Calculated properties

Within r2SCAN meta-GGA, NiSc₇Cl₁₂ (space group No. 148) is found to have a band-gap shift per unit pressure of -12.1 meV/GPa, a calculated change in band gap per unit volumetric strain of 0.38 eV, a calculated logarithmic volume derivative of the minimum direct bandgap of -0.75 eV, a logarithmic derivative of the magnetic moment with respect to volume of 0.01 and a K of 31.4 GPa.
Within r2SCAN meta-GGA, Cu₅(SeO₃)₄Cl₂ (space group No. 14) is found to have a band-gap shift per unit pressure of -27.0 meV/GPa, a calculated change in band gap per unit volumetric strain of 0.94 eV, a calculated logarithmic volume derivative of the minimum direct bandgap of 0.94 eV, a logarithmic derivative of the magnetic moment with respect to volume of 0.03 and a K of 35.0 GPa.
Within r2SCAN meta-GGA, Li₂TaNbO₆ (space group No. 99) is found to have a band-gap shift per unit pressure of -3.1 meV/GPa, a calculated change in band gap per unit volumetric strain of 0.41 eV, a calculated logarithmic volume derivative of the minimum direct bandgap of 0.18 eV and a K of 130 GPa.
Sr2MgSnO5 (space group Cmc21) was studied in r2SCAN meta-GGA, where its band-gap shift per unit pressure equals 13.4 meV/GPa, its calculated change in band gap per unit volumetric strain equals -0.80 eV and its K equals 59.8 GPa.
KAg3Mn(CN)6 (space group P312) was studied in r2SCAN meta-GGA, where its band-gap shift per unit pressure equals -179 meV/GPa, its calculated change in band gap per unit volumetric strain equals 2.65 eV, its calculated logarithmic volume derivative of the minimum direct bandgap equals 2.64 eV, its logarithmic derivative of the magnetic moment with respect to volume equals -0.03 and its K equals 14.7 GPa.
Within r2SCAN meta-GGA, Sr₂FeH₆ (space group No. 225) is found to have a band-gap shift per unit pressure of 11.3 meV/GPa, a calculated change in band gap per unit volumetric strain of -0.62 eV, a calculated logarithmic volume derivative of the minimum direct bandgap of -1.04 eV and a K of 55.0 GPa.
stringhamite (CaCuSiO₄·H₂O) was studied in r2SCAN meta-GGA, where its band-gap shift per unit pressure equals 12.4 meV/GPa, its calculated change in band gap per unit volumetric strain equals -1.17 eV, its calculated logarithmic volume derivative of the minimum direct bandgap equals -1.22 eV, its logarithmic derivative of the magnetic moment with respect to volume equals -0.05 and its K equals 94.2 GPa.
Within r²SCAN+rVV10, Bi₂TeS₅ (space group No. 63) is found to have a band-gap shift per unit pressure of -207 meV/GPa, a calculated change in band gap per unit volumetric strain of 5.00 eV, a calculated logarithmic volume derivative of the minimum direct bandgap of 5.81 eV and a K of 24.2 GPa.
CrV2O7 (space group Pa-3) was studied in r²SCAN+U, where its band-gap shift per unit pressure equals 20.8 meV/GPa, its calculated change in band gap per unit volumetric strain equals -1.16 eV, its logarithmic derivative of the magnetic moment with respect to volume equals 0.61 and its K equals 56.0 GPa.
SrAl3(BO3)4 (space group R32) was studied in r2SCAN meta-GGA, where its band-gap shift per unit pressure equals -2.5 meV/GPa, its calculated change in band gap per unit volumetric strain equals 0.42 eV, its calculated logarithmic volume derivative of the minimum direct bandgap equals 0.46 eV, its logarithmic derivative of the magnetic moment with respect to volume equals 0.15 and its K equals 167 GPa.
CuRhSnS₄ (space group No. 74) was studied in r2SCAN meta-GGA, where its band-gap shift per unit pressure equals 4.5 meV/GPa, its calculated change in band gap per unit volumetric strain equals -0.44 eV, its calculated logarithmic volume derivative of the minimum direct bandgap equals -1.39 eV and its K equals 95.9 GPa.
Within r²SCAN+U, CrMoF₆ (space group No. 148) is found to have a band-gap shift per unit pressure of 19.0 meV/GPa, a calculated change in band gap per unit volumetric strain of -0.55 eV, a calculated logarithmic volume derivative of the minimum direct bandgap of -1.13 eV, a logarithmic derivative of the magnetic moment with respect to volume of 0.00 and a K of 28.7 GPa.
Pr2CoTiO6 (space group P21/c) was studied in r²SCAN+U (remark: 4f levels left out; 4f moments left out), where its band-gap shift per unit pressure equals -14.0 meV/GPa, its calculated change in band gap per unit volumetric strain equals 2.38 eV, its calculated logarithmic volume derivative of the minimum direct bandgap equals 2.63 eV, its logarithmic derivative of the magnetic moment with respect to volume equals 0.02 and its K equals 170 GPa.
MnCr2SnO6 (space group R3) was studied in r²SCAN+U, where its band-gap shift per unit pressure equals 12.7 meV/GPa, its calculated change in band gap per unit volumetric strain equals -2.49 eV, its calculated logarithmic volume derivative of the minimum direct bandgap equals -0.11 eV, its logarithmic derivative of the magnetic moment with respect to volume equals 0.20 and its K equals 196 GPa.
Within r2SCAN meta-GGA, Y₂HfO₅ (space group No. 15) is found to have a band-gap shift per unit pressure of 15.0 meV/GPa, a calculated change in band gap per unit volumetric strain of -2.25 eV, a calculated logarithmic volume derivative of the minimum direct bandgap of -2.04 eV and a K of 151 GPa.
Within r²SCAN+rVV10, Ag₂MgSnSe₄ (space group No. 121) is found to have a band-gap shift per unit pressure of 23.0 meV/GPa, a calculated change in band gap per unit volumetric strain of -1.20 eV, a calculated logarithmic volume derivative of the minimum direct bandgap of -1.20 eV and a K of 52.1 GPa.
GeSeS (space group No. 14) was studied in r²SCAN+rVV10, where its band-gap shift per unit pressure equals -205 meV/GPa, its calculated change in band gap per unit volumetric strain equals 3.29 eV, its calculated logarithmic volume derivative of the minimum direct bandgap equals 1.51 eV and its K equals 16.1 GPa.
Co₂FeF₆ (space group No. 136) was studied in r²SCAN+U, where its band-gap shift per unit pressure equals -7.9 meV/GPa, its calculated change in band gap per unit volumetric strain equals 0.90 eV, its calculated logarithmic volume derivative of the minimum direct bandgap equals 0.88 eV, its logarithmic derivative of the magnetic moment with respect to volume equals 0.06 and its K equals 114 GPa.
Within r2SCAN meta-GGA, KHCO₂ (potassium formate) (space group No. 63) is found to have a band-gap shift per unit pressure of -52.9 meV/GPa, a calculated change in band gap per unit volumetric strain of 1.18 eV, a calculated logarithmic volume derivative of the minimum direct bandgap of 1.18 eV and a K of 22.4 GPa.
When PbZrO3 (Pbam) is measured, the bulk modulus is 154 GPa (orthorhombic (I), Birch-Murnaghan fit with K' fixed at 4, high-pressure X-ray diffraction). Within r2SCAN meta-GGA, orthorhombic lead zirconate is found to have a band-gap shift per unit pressure of -35.0 meV/GPa, a calculated change in band gap per unit volumetric strain of 4.30 eV, a calculated logarithmic volume derivative of the minimum direct bandgap of 4.30 eV and a K of 123 GPa.
Within r2SCAN meta-GGA, Sr4PbPt4O11 (space group P-1) is found to have a band-gap shift per unit pressure of -11.2 meV/GPa, a calculated change in band gap per unit volumetric strain of 1.05 eV, a calculated logarithmic volume derivative of the minimum direct bandgap of 1.15 eV and a K of 94.5 GPa.
Ba₄Te₃Se (space group No. 47) was studied in r²SCAN+rVV10, where its band-gap shift per unit pressure equals -54.9 meV/GPa, its calculated change in band gap per unit volumetric strain equals 1.87 eV, its calculated logarithmic volume derivative of the minimum direct bandgap equals 1.87 eV and its K equals 34.1 GPa.
Within r²SCAN+U, Y2MnSbO7 (space group Imma) is found to have a band-gap shift per unit pressure of 7.6 meV/GPa, a calculated change in band gap per unit volumetric strain of -1.40 eV, a calculated logarithmic volume derivative of the minimum direct bandgap of -1.48 eV, a logarithmic derivative of the magnetic moment with respect to volume of 0.19 and a K of 184 GPa.
Within r²SCAN+U, Zn₂MnO₃ (space group No. 9) is found to have a band-gap shift per unit pressure of 2.3 meV/GPa, a calculated change in band gap per unit volumetric strain of -0.32 eV, a calculated logarithmic volume derivative of the minimum direct bandgap of -0.32 eV, a logarithmic derivative of the magnetic moment with respect to volume of 0.09 and a K of 139 GPa.
Within r²SCAN+rVV10, Rb₄CdBr₆ (space group No. 167) is found to have a band-gap shift per unit pressure of 68.9 meV/GPa, a calculated change in band gap per unit volumetric strain of -1.16 eV, a calculated logarithmic volume derivative of the minimum direct bandgap of -1.18 eV and a K of 16.8 GPa.
Within r²SCAN+rVV10, C₂₄H₂₄MnN₆O₈S₂ (space group No. 2) is found to have a band-gap shift per unit pressure of -158 meV/GPa, a calculated change in band gap per unit volumetric strain of 3.12 eV, a calculated logarithmic volume derivative of the minimum direct bandgap of 2.40 eV, a logarithmic derivative of the magnetic moment with respect to volume of -0.01 and a K of 19.8 GPa.
In₂WO₄ (space group No. 164) was studied in r²SCAN+U, where its band-gap shift per unit pressure equals -206 meV/GPa, its calculated change in band gap per unit volumetric strain equals 5.30 eV, its calculated logarithmic volume derivative of the minimum direct bandgap equals 5.45 eV and its K equals 25.7 GPa.
BiTiSbO₆ (space group No. 149) was studied in r2SCAN meta-GGA, where its band-gap shift per unit pressure equals -19.7 meV/GPa, its calculated change in band gap per unit volumetric strain equals 2.82 eV, its calculated logarithmic volume derivative of the minimum direct bandgap equals 2.82 eV and its K equals 143 GPa.
Bi₂NiGaO₆ (space group No. 146) was studied in r²SCAN+U, where its band-gap shift per unit pressure equals -14.4 meV/GPa, its calculated change in band gap per unit volumetric strain equals 1.75 eV, its calculated logarithmic volume derivative of the minimum direct bandgap equals 0.49 eV, its logarithmic derivative of the magnetic moment with respect to volume equals 0.23 and its K equals 122 GPa.
Within r²SCAN+rVV10, FeIn₂TeSe₃ (space group No. 1) is found to have a band-gap shift per unit pressure of -11.8 meV/GPa, a calculated change in band gap per unit volumetric strain of 0.39 eV, a calculated logarithmic volume derivative of the minimum direct bandgap of 0.04 eV, a logarithmic derivative of the magnetic moment with respect to volume of 0.10 and a K of 32.9 GPa.
Cu3NbTe3S (space group R3m) was studied in r²SCAN+rVV10, where its band-gap shift per unit pressure equals -30.7 meV/GPa, its calculated change in band gap per unit volumetric strain equals 1.24 eV, its calculated logarithmic volume derivative of the minimum direct bandgap equals 1.80 eV and its K equals 40.3 GPa.
clinopyroxene NaCrGe₂O₆ was studied in r²SCAN+U, where its band-gap shift per unit pressure equals 32.7 meV/GPa, its calculated change in band gap per unit volumetric strain equals -3.05 eV, its logarithmic derivative of the magnetic moment with respect to volume equals 0.08 and its K equals 93.4 GPa.